Calculated properties

Calculations on SrLa3Ru [Cmmm, #65] with DFT (r2SCAN) yield a plasma frequency of 2.28 eV, a rms Fermi velocity of 2.72 ×10⁵ m/s, a resistivity times mean free path of 27.8 ×10⁻¹⁶ Ω m², a lowest plasma frequency of 2.16 eV, a highest plasma frequency of 2.43 eV and a resistivity times mean free path along best axis of 23.1 ×10⁻¹⁶ Ω m².
With DFT (r2SCAN), we obtain for CuV4Se8 [F-43m, #216] a plasma frequency of 1.91 eV, a rms Fermi velocity of 2.16 ×10⁵ m/s, a resistivity times mean free path of 36.0 ×10⁻¹⁶ Ω m² and a spin polarisation of current of -45 %.
Calculations on Sr4Au9Al13 [P-6m2, #187] with DFT (r2SCAN) yield a plasma frequency of 3.81 eV, a rms Fermi velocity of 5.58 ×10⁵ m/s, a resistivity times mean free path of 20.1 ×10⁻¹⁶ Ω m², a lowest plasma frequency of 2.66 eV, a highest plasma frequency of 5.43 eV and a resistivity times mean free path along best axis of 10.2 ×10⁻¹⁶ Ω m².
Calculations on Pt6AuZn5 [Immm, #71] with DFT (r2SCAN) yield a plasma frequency of 6.14 eV, a rms Fermi velocity of 9.25 ×10⁵ m/s, a resistivity times mean free path of 12.7 ×10⁻¹⁶ Ω m², a lowest plasma frequency of 5.50 eV, a highest plasma frequency of 7.06 eV and a resistivity times mean free path along best axis of 9.99 ×10⁻¹⁶ Ω m².
With DFT (r2SCAN), we obtain for ordered PdSn0.5Ge0.5 [Pmc2_1, #26] a plasma frequency of 4.93 eV, a rms Fermi velocity of 7.92 ×10⁵ m/s, a resistivity times mean free path of 16.7 ×10⁻¹⁶ Ω m², a lowest plasma frequency of 4.11 eV, a highest plasma frequency of 5.31 eV and a resistivity times mean free path along best axis of 13.9 ×10⁻¹⁶ Ω m².
With DFT (r2SCAN), we obtain for Ba3Ta4O12 [Im-3m, #229] a plasma frequency of 3.67 eV, a rms Fermi velocity of 6.18 ×10⁵ m/s and a resistivity times mean free path of 22.8 ×10⁻¹⁶ Ω m².
With DFT (r2SCAN), we obtain for MgAg12In6 [R-3, #148] a plasma frequency of 5.65 eV, a rms Fermi velocity of 8.48 ×10⁵ m/s, a resistivity times mean free path of 13.9 ×10⁻¹⁶ Ω m², a lowest plasma frequency of 4.96 eV, a highest plasma frequency of 6.83 eV and a resistivity times mean free path along best axis of 9.89 ×10⁻¹⁶ Ω m².
Calculations on Nd3Ni6Ga2 [Im-3m, #229] with DFT (r2SCAN) yield a plasma frequency of 2.04 eV, a rms Fermi velocity of 1.87 ×10⁵ m/s and a resistivity times mean free path of 24.5 ×10⁻¹⁶ Ω m².
Calculations on MoCr4 [I4/m, #87] with DFT (r2SCAN) yield a plasma frequency of 3.36 eV, a rms Fermi velocity of 5.08 ×10⁵ m/s, a resistivity times mean free path of 22.9 ×10⁻¹⁶ Ω m², a lowest plasma frequency of 3.18 eV, a highest plasma frequency of 3.69 eV and a resistivity times mean free path along best axis of 19.2 ×10⁻¹⁶ Ω m².
With DFT (r2SCAN), we obtain for CuPd2Te4 [C2/m, #12] a plasma frequency of 5.06 eV, a rms Fermi velocity of 6.28 ×10⁵ m/s, a resistivity times mean free path of 13.0 ×10⁻¹⁶ Ω m², a lowest plasma frequency of 4.78 eV, a highest plasma frequency of 5.42 eV and a resistivity times mean free path along best axis of 11.5 ×10⁻¹⁶ Ω m².
With DFT (r2SCAN), we obtain for Ba2Au3AlSn4 [P-4m2, #115] a plasma frequency of 4.11 eV, a rms Fermi velocity of 6.58 ×10⁵ m/s, a resistivity times mean free path of 21.0 ×10⁻¹⁶ Ω m², a lowest plasma frequency of 2.58 eV, a highest plasma frequency of 4.69 eV and a resistivity times mean free path along best axis of 16.5 ×10⁻¹⁶ Ω m².
Calculations on Cr2Ni6Pt [C2/m, #12] with DFT (r2SCAN) yield a plasma frequency of 2.63 eV, a rms Fermi velocity of 1.65 ×10⁵ m/s, a resistivity times mean free path of 13.3 ×10⁻¹⁶ Ω m², a lowest plasma frequency of 2.39 eV, a highest plasma frequency of 2.98 eV and a resistivity times mean free path along best axis of 11.0 ×10⁻¹⁶ Ω m².
Calculations on SnIrS3 [P2_1/m, #11] with r2SCAN+rVV10 yield a plasma frequency of 1.56 eV, a rms Fermi velocity of 2.52 ×10⁵ m/s, a resistivity times mean free path of 54.4 ×10⁻¹⁶ Ω m², a lowest plasma frequency of 1.19 eV, a highest plasma frequency of 1.93 eV and a resistivity times mean free path along best axis of 36.0 ×10⁻¹⁶ Ω m².
Calculations on Zr4SnSbN2 [P-6m2, #187] with DFT (r2SCAN) yield a plasma frequency of 4.71 eV, a rms Fermi velocity of 5.32 ×10⁵ m/s, a resistivity times mean free path of 13.7 ×10⁻¹⁶ Ω m², a lowest plasma frequency of 3.24 eV, a highest plasma frequency of 5.30 eV and a resistivity times mean free path along best axis of 10.7 ×10⁻¹⁶ Ω m².
With DFT (r2SCAN), we obtain for Nb2VW2Mo4 [C2/m, #12] a plasma frequency of 6.87 eV, a rms Fermi velocity of 7.62 ×10⁵ m/s, a resistivity times mean free path of 8.37 ×10⁻¹⁶ Ω m², a lowest plasma frequency of 6.51 eV, a highest plasma frequency of 7.27 eV and a resistivity times mean free path along best axis of 7.63 ×10⁻¹⁶ Ω m².
With DFT (r2SCAN), we obtain for La3Ni4Cu2 [C2/m, #12] a plasma frequency of 2.98 eV, a rms Fermi velocity of 3.28 ×10⁵ m/s, a resistivity times mean free path of 19.3 ×10⁻¹⁶ Ω m², a lowest plasma frequency of 2.69 eV, a highest plasma frequency of 3.19 eV and a resistivity times mean free path along best axis of 17.1 ×10⁻¹⁶ Ω m².